Mg2(BO3)(OH) (space group P21) | r2SCAN+rVV10 | static dielectric constant 4.5